SiO₂(101) (α-cristobalite, 4.9 single silanols/nm²), reaction O-ZrCl3* + H → O-ZrCl2* + HCl (ligand's removal by a hydrogen atom; following O-H* + ZrCl4 → O-ZrCl3* + HCl; the grafted Zr is bonded to one O and one OH of the surface), 1.63 nm² cell
functional: HSE06-D3(BJ)//r²SCAN+rVV10
remark: not checked against measurements
transition-state energy above the adsorbed reactants: 0.29 eV
saddle-point energy relative to the reactant asymptote: 0.28 eV
backward activation energy from the adsorbed product complex: 0.51 eV
overall E_a (max. rise from any state to a later state, incl. desorption): 0.56 eV

Si(100) 2×1 with both atoms of every dimer bearing one H, etch step (*Si)2(*SiH)SiF + HF(g) → (*Si)(*SiH)SiF2 + *SiH (HF breaking the Si-Si back bond), 1.18 nm² cell
functional: ωB97M-V//r²SCAN+rVV10 with a CCSD(T) cluster correction
remark: r2SCAN+rVV10 missed its lab check on barriers
ΔE‡ relative to the adsorbed state: 1.91 eV
saddle-point energy relative to the separated reactants: 1.57 eV
E_a,rev: 2.36 eV